DFT results

Q: What does DFT (PBEsol) give for ordered Cd0.5Zn0.5O(010) surface (No. 31) (6.1 Å film)?
A: The electron affinity χ is 5.66 eV.

Q: What does DFT (LDA) give for baddeleyite titania(001) surface (7.5 Å film)?
A: The electron affinity χ is 5.25 eV.
Experiment gives TiO2 (phase not stated) an electron affinity of 4.1 eV (from conduction band minimum versus vacuum).